low-density amorphous structure of InGaZnO4 at 5.24 grams per cubic centimetre, O atom (neighbours Ga at 1.89 Å (which has 3 O), Zn at 1.97 Å (4 O), In at 2.04 Å (5 O); 3.16 Å from the defect) at an O vacancy (charge +1; the missing O was bonded to 2 Ga and 1 Zn; nearest metals Zn at 1.8 Å, Ga at 1.8 Å, Ga at 2.8 Å, Ga at 3.7 Å and In at 3.9 Å) by r2SCAN meta-GGA (remark: a learned potential made the glass; this form is never the stable one in HSE06) → s-channel spin population in the atom's projector augmented-wave sphere 0.004 electrons, p-electron spin moment of the atom within its PAW sphere 0.056 electrons